Simulation summary

[DFT-r2SCAN] K3TaO8 (space group I-42m), neutral O vacancy (5-fold site), 24-atom cell: average outward displacement of the defect's nearest neighbors = -0.609 Å, maximum host-atom displacement = 0.609 Å
[DFT-PBE] CdZnSSe (space group P3m1), N substituting for S, under -1% of biaxial strain in the (0001) plane (on the ordered crystal's own axes), 1 in 9: lattice parameter along the a axis = 4.079 Å, c lattice constant = 6.724 Å, average nearest-neighbor distance at the 4-coordinate dopant site = 2.135 Å, change in average atomic volume = -1.290 %